Simulation summary

CaIrAl2 in Cmcm by r²SCAN -> bulk resistivity times mean free path along the axis where the product is largest 54.0 ×10⁻¹⁶ Ω m²
Co2VTe6 in C2/m by r2SCAN+rVV10 -> bulk resistivity times mean free path along the axis where the product is largest 61.3 ×10⁻¹⁶ Ω m²
Au6 Sc1 Y1 in C2/m by r²SCAN -> bulk resistivity times mean free path along the axis where the product is largest 15.1 ×10⁻¹⁶ Ω m²
Ag1 Au3 Zn2 in Cmmm by r²SCAN -> bulk resistivity times mean free path along the axis where the product is largest 11.2 ×10⁻¹⁶ Ω m²
Pt2 Sb1 Sc5 in I4/mcm by r²SCAN -> bulk resistivity times mean free path along the axis where the product is largest 55.7 ×10⁻¹⁶ Ω m²
Bi1 Ge1 La4 Se2 in P2/m by r2SCAN+rVV10 -> bulk resistivity times mean free path along the axis where the product is largest 33.7 ×10⁻¹⁶ Ω m²
In9 Sr5 in R-3m by r²SCAN -> bulk resistivity times mean free path along the axis where the product is largest 76.3 ×10⁻¹⁶ Ω m²
In1 Sn2 Zn2 in P4/mbm by r²SCAN -> bulk resistivity times mean free path along the axis where the product is largest 11.0 ×10⁻¹⁶ Ω m²
Au1 Hf1 Ti1 in P4/nmm by r²SCAN -> bulk resistivity times mean free path along the axis where the product is largest 24.5 ×10⁻¹⁶ Ω m²
Ni14 Rh1 Zn1 in Amm2 by r²SCAN -> bulk resistivity times mean free path along the axis where the product is largest 9.91 ×10⁻¹⁶ Ω m², spin polarization P of the electric current 54 %
Ag6 Al5 Zn1 in C2/m by r²SCAN -> bulk resistivity times mean free path along the axis where the product is largest 13.1 ×10⁻¹⁶ Ω m²
Eu1 Pd1 in Cmcm by r²SCAN -> bulk resistivity times mean free path along the axis where the product is largest 61.8 ×10⁻¹⁶ Ω m²